Computed values

Compound  Symmetry  System  Method  Remark  Result
TiAg2Al  Fm-3m  -  EAM (force field)  without LO-TO splitting  highest phonon wavenumber at q = 0 (without LO–TO splitting) 208 1/cm
AsKNaRb  P6$_3$mc  at the lattice parameters of RbKNaSb  HSE06 hybrid DFT  without LO-TO splitting  highest phonon wavenumber at q = 0 (without LO–TO splitting) 121 1/cm
Cl$_6$CoCs$_2$  Fm$\bar{3}$m  -  WC  doubtful: it includes the strain energy of another functional's geometry  E$_{form}$ -1.40 eV atom⁻¹
Hg$_5$S$_2$Se$_2$Te  R3m  -  DFT (PBEsol)  -  shear modulus (VRH average) 14.11 GPa; Hill Young's modulus E$_H$ 38.76 GPa; elastic stiffness c11 70.96 GPa; elastic stiffness c12 44.58 GPa; elastic stiffness c13 36.55 GPa; elastic stiffness c33 83.43 GPa
KRbSSe  P3m1  -  r2SCAN meta-GGA  -  conduction-band effective mass 0.41 m₀
SrZn$_2$  Imma  at the lattice parameters of SrAl$_2$  r2SCAN meta-GGA  -  electrical resistivity at 300 K 68.8 uOhm cm
rhombohedral bismuth ferrite  R3c  -1% equibiaxial strain in (0001)  PBEsol+DMFT  -  maximum dynamically screened moment of a d shell in the paramagnetic state 4.678 μB; highest instantaneous on-site magnetic moment of the d electrons 4.707 μB
BaGaHgZn$_2$  Imm2  pressurized to 2 GPa  DFT (PBEsol)  -  lowest q = 0 optical phonon frequency ν$_{opt}$ (minus sign if imaginary) 47.74 1/cm
C$_4$MoNbTa$_2$  P4/mmm  -  SevenNet-l3i5 (machine-learned potential)  -  E$_{form}$ -0.42 eV atom⁻¹
AgI$_2$Tl  I4/mcm  pressurized to 1 GPa  HSE06 hybrid DFT  -  calculated energy gap 2.08 eV
Ag$_2$BGaS$_4$  I$\bar{4}$  -  DFT-LDA  -  incompressibility 96 GPa
Ca$_3$F$_8$Hg  Pm$\bar{3}$m  -  r2SCAN meta-GGA  -  theoretical density 4.759 g/cm³; average nearest-neighbor distance 2.368 Å; a 5.485 Å; average distance from Ca to its 8 nearest neighbors 2.364 Å; average distance from Hg to its 8 nearest neighbors 2.407 Å
MoNb$_2$Zr  P4/mmm  -  optB88-vdW  -  DOS within ~0.2 eV of E$_F$ 1.138 states/eV per atom; average Fermi velocity 4.477 10⁵ m/s
Al$_4$CuNiPt$_2$  Cmmm  -  DFT (PBEsol)  -  average volume per atom 13.3 Å3/atom
FeO4  I-42m  at 6 GPa  optB88-vdW  -  average volume per atom 10.9 Å3/atom
Be2CdZnTe2Se2  Pmm2  -  DFT (PBEsol)  -  E$_{form}$ -0.47 eV atom⁻¹
CdPbS$_2$  P4/mmm  -  DFT-LDA  -  average volume per atom 22.0 Å3/atom
Li2SrS2  P-3m1  -  DFT (PBEsol)  -  static relative permittivity 9.2
O$_7$P$_2$Te$_2$  C2/m  -  DFT (PBEsol)  doubtful  conduction-band effective mass 0.98 m₀
Al$_8$As$_5$PSb$_2$  R3m  -  DFT (PBEsol)  -  E$_{form}$ -0.34 eV atom⁻¹
NiTi$_2$W  P4/mmm  -  HSE06 hybrid DFT  without LO-TO splitting  highest phonon wavenumber at q = 0 (without LO–TO splitting) 324 1/cm
Ag$_2$GeSc  P4/mmm  -  r2SCAN meta-GGA  -  average volume per atom 18.3 Å3/atom
tau-manganese aluminum  -  +0.5% strain applied along the [100] axis  DFT (PBEsol)  -  average volume per atom 12.8 Å3/atom
AgLiS  F$\bar{4}$3m  -  DFT (PBEsol)  -  average volume per atom 17.1 Å3/atom